We ran PBE+D3(BJ) on the (110) surface of rock-salt potassium fluoride (thickness t = 20.6 Å) and found that its conduction band minimum below the vacuum level is 0.90 eV.